Computed values

β-Si3N4(0001) with 6.0 NH2 and 6.0 NH per nm², after adding 5.3 HCl per nm², one impact of a neutral 25 eV Ar atom, incident along the normal, on a line that passes 1.56 Å from Cl 2.5 Å above the top and 0.60 Å from H 0.7 Å above the top, slab at 0 K, depths below the host's highest atom, negative above it by r2SCAN molecular dynamics (remark: one trajectory, not a mean) -> nearest-neighbor distance dNN of the projectile at 39 fs 2.03 Å, nearest-neighbor distance dNN of the projectile at 46 fs 1.84 Å, nearest-neighbor distance dNN of the projectile at 71 fs 1.97 Å, nearest-neighbor distance dNN of the projectile at 72.4 fs 2.01 Å, nearest-neighbor distance dNN of the projectile at 206.8 fs 2.46 Å, nearest-neighbor distance dNN of the projectile at 329 fs 3.72 Å
a-SiO2 with surface Si–CH3 groups (4.1 nm⁻²), one impact of a neutral 25 eV Kr atom, θi = 0°, aimed at a spot 0.1 Å from the highest-lying Si atom, trajectory line 1.28 Å from H lying 1.7 Å above the top and 1.40 Å from C lying 0.8 Å above the top, T = 0 K, depth counted down from the host's highest atom, negative above it by r2SCAN molecular dynamics (remark: one trajectory, not a mean; a learned potential made the glass) -> nearest-neighbor distance dNN of the projectile at 1.3 fs 3.11 Å, nearest-neighbor distance dNN of the projectile at 10.3 fs 2.51 Å, nearest-neighbor distance dNN of the projectile at 19.3 fs 2.09 Å, nearest-neighbor distance dNN of the projectile at 28.3 fs 2.20 Å, nearest-neighbor distance dNN of the projectile at 37.3 fs 2.23 Å, nearest-neighbor distance dNN of the projectile at 47.8 fs 1.84 Å
clean Si(100)-p(2×2) with buckled dimers, one impact of a neutral 25 eV Xe atom, normal incidence, impact parameters 1.79 Å to top-layer Si and 0.84 Å to Si at depth 1.4 Å, slab at 0 K, depth measured from the topmost host atom, positive inward by r2SCAN molecular dynamics (remark: one trajectory, not a mean) -> nearest-neighbor distance dNN of the projectile at 64.5 fs 2.25 Å, nearest-neighbor distance dNN of the projectile at 70.3 fs 2.26 Å, nearest-neighbor distance dNN of the projectile at 223.3 fs 2.86 Å, nearest-neighbor distance dNN of the projectile at 433.3 fs 2.99 Å, nearest-neighbor distance dNN of the projectile at 601.3 fs 3.40 Å, nearest-neighbor distance dNN of the projectile at 787.3 fs 4.29 Å
clean TiN(100), one impact of a neutral 5 eV Cl atom, θ = 0°, aim point 0.1 Å from the topmost Ti, impact parameter 0.10 Å to an Ti at depth 0.2 Å and 0.10 Å to an N at depth 2.2 Å, T = 0 K, depth positive below the host's top atom, negative above by r2SCAN molecular dynamics (remark: one trajectory, not a mean) -> nearest-neighbor distance dNN of the projectile at 76.1 fs 3.44 Å, nearest-neighbor distance dNN of the projectile at 97.8 fs 3.40 Å, nearest-neighbor distance dNN of the projectile at 170.7 fs 3.10 Å, nearest-neighbor distance dNN of the projectile at 223.6 fs 2.32 Å, nearest-neighbor distance dNN of the projectile at 292.1 fs 2.82 Å, nearest-neighbor distance dNN of the projectile at 367.6 fs 2.58 Å